Simulation summary

wurtsalt ZnZrN₂, (112̄0) surface, 6.5 Å thick layer / LDA (remark: doubtful: it includes the strain energy of another functional's geometry) / surface energy: 1.6 J/m2
Ni-Bi compound NiBi₄ [P4/nbm], (101) surface, 9.0 Å thick layer / HSE (remark: doubtful: it includes the strain energy of another functional's geometry) / surface energy: 0.3 J/m2
Rh-Ni-Zn compound RhNiZn₂ [Fm3̄m], (110) surface, 8.2 Å thick layer / BLYP (remark: doubtful: it includes the strain energy of another functional's geometry) / surface energy: 1.3 J/m2
titanium platinum silicide (TiPt₃Si₆) [P3m1], (112̄0) surface, 5.7 Å thick layer / MACE-MPA-0 (machine-learned potential) / surface energy: 1.2 J/m2
cesium nickel bromide (Cs₂NiBr₅) [I4mm], (100) surface, 15.0 Å thick layer / GGA-PBEsol / surface energy: 0.1 J/m2
Sr-Ni-Ga compound SrNiGa₃ [I4mm], (100) surface, 8.5 Å thick layer / HSE (remark: doubtful: it includes the strain energy of another functional's geometry) / surface energy: 1.0 J/m2
Ca-Mg-Ga compound CaMgGa₂ [Fm3̄m], (110) surface, 4.9 Å thick layer / PET-OMAD-S (machine-learned potential) / surface energy: 0.5 J/m2
LaRhGa3 [I4mm], (100) surface, 6.4 Å film / HSE (remark: doubtful: it includes the strain energy of another functional's geometry) / surface energy: 1.2 J/m2
Mn-Fe compound MnFe [P6̄m2], (112̄0) surface, 8.5 Å thick layer / GGA-PBEsol (remark: doubtful) / surface energy: 3.5 J/m2
La2PtAs [Cmcm], (001) surface, 8.7 Å film / GGA-PBEsol / surface energy: 1.2 J/m2
TiNb2Mo [Fm-3m], (110) surface, 4.5 Å film / HSE (remark: doubtful: it includes the strain energy of another functional's geometry) / surface energy: 2.3 J/m2
Mo-Co compound MoCo₈ [I4/mmm], (001) surface, 3.5 Å thick layer / HSE12s (remark: doubtful: it includes the strain energy of another functional's geometry) / surface energy: 1.3 J/m2
zirconium nitride (Zr₃N₄) [R3̄m], (112̄0) surface, 3.4 Å thick layer / HISS (remark: doubtful: it includes the strain energy of another functional's geometry) / surface energy: 2.0 J/m2
rubidium calcium zinc selenide (Rb₂CaZn₂Se₄) [C2/m], (010) surface, 4.1 Å thick layer / r²SCAN / surface energy: 0.3 J/m2
NiAuSnBi [P3m1], (11-20) surface, 8.4 Å film / HSE (remark: doubtful: it includes the strain energy of another functional's geometry) / surface energy: 0.8 J/m2
InGaAs2 [Amm2], (110) surface, 8.7 Å film / PET-MAD-S 1.6 (machine-learned potential) / surface energy: 0.4 J/m2
Ir-Co compound Ir₃Co [Imm2], (100) surface, 5.4 Å thick layer / r²SCAN (remark: doubtful: it includes the strain energy of another functional's geometry) / surface energy: 3.1 J/m2
ordered Cd₀.₅Hg₀.₅S₀.₂₅Se₀.₇₅ [P3m1], (112̄0) surface, 8.6 Å thick layer / MACE-MPA-0 (machine-learned potential) / surface energy: 0.2 J/m2
YRu₂CP [Cmcm], (100) surface, 5.6 Å thick layer / GGA-PBEsol / surface energy: 2.3 J/m2
scandium hafnium nitride (Sc₄HfN₄) [R3̄m], (101̄1) surface, 8.2 Å thick layer / MACE-MPA-0 (machine-learned potential) / surface energy: 2.0 J/m2
ordered Pb₂CdS₁.₅Se₁.₅ [C2/m], (010) surface, 6.2 Å thick layer / r²SCAN / surface energy: 0.6 J/m2
calcium silver antimonide (CaAgSb) [Pnma], (010) surface, 9.1 Å thick layer / PET-MAD-S 1.6 (machine-learned potential) / surface energy: 0.8 J/m2
NaCl-type SrS, (110) surface, 6.3 Å thick layer / MACE-MPA-0 (machine-learned potential) / surface energy: 0.9 J/m2
Ag3AsS4 [I-42m], (100) surface, 11.3 Å film / HSE / surface energy: 0.3 J/m2